Computed values

We ran r²SCAN on Pd₂Pt₆In (space group #44) (+0.75% biaxial strain in the (100) plane) and found that its maximum first-shell In–neighbour separation r_max is 2.860 Å and its strain component in the direction normal to (100) is -1.095 %.

When GdY2Ag3In3 (space group Amm2) (+0.5% biaxial strain in the (001) plane) is calculated with GGA-PBEsol, the maximum first-shell In–neighbour separation r_max is 3.453 Å and the strain component in the direction normal to (001) is -0.407 %.

We ran r²SCAN on InAl₃N₂As₂ (space group #8) (at 1.5 GPa) and found that its maximum first-shell In–neighbour separation r_max is 2.201 Å and its volume change is -1.404 %.

We ran r²SCAN on Ag₃Au₃In₂ (space group #5) (+1% biaxial strain in the (001) plane) and found that its maximum first-shell In–neighbour separation r_max is 3.028 Å and its strain component in the direction normal to (001) is -1.431 %.

When Ba₃In₂Bi₄ (space group #12) (+1% uniaxial strain along [001]) is calculated with r²SCAN, the maximum first-shell In–neighbour separation r_max is 3.096 Å and the average strain perpendicular to the loading direction is -0.304 %.

When In₃GaS₄ (space group #8) (-2% biaxial strain in the (100) plane) is calculated with r2SCAN+D3(BJ), the maximum first-shell In–neighbour separation r_max is 2.762 Å and the strain component in the direction normal to (100) is 1.297 %.

We ran GGA-PBEsol on In2Ga2P3Sb (space group Cm) (-1.5% biaxial strain in the (010) plane) and found that its maximum first-shell In–neighbour separation r_max is 2.693 Å and its strain component in the direction normal to (010) is 1.156 %.

We ran r²SCAN on BaSrGa₆AlIn (space group #44) (+2% biaxial strain in the (010) plane) and found that its maximum first-shell In–neighbour separation r_max is 2.822 Å and its strain component in the direction normal to (010) is -1.528 %.